{"compound": "monoclinic CuOF", "space_group": "C2/m", "system": "in the AgOF lattice", "method": "r2SCAN meta-GGA", "nearest-neighbor distance averaged over all atoms [angstrom]": 1.755, "average Cu-site bond length (6 nearest neighbors) [angstrom]": 2.333}
{"compound": "orthorhombic ordered InP₀.₂As₀.₈", "space_group": "Imm2", "system": "under biaxial strain of +0.75% in the (100) plane", "method": "DFT (PBEsol)", "volume [Å^3/atom]": 27.7}
{"compound": "Hf5Cd4Al", "space_group": "P4/mmm", "system": "+0.5% biaxial strain in the (001) plane", "method": "vdW-DF2", "DOS within ~0.2 eV of EF [states/eV per atom]": 0.910}
{"compound": "tetragonal Ca-Au-Zn-Ga compound Ca₂Au₄Zn₃Ga", "space_group": "P4̄m2", "system": "[110] axis strained uniaxially by -1.5%", "method": "MS-B86bl", "remark": "doubtful", "DOS within ~0.2 eV of EF [states/eV per atom]": 0.404}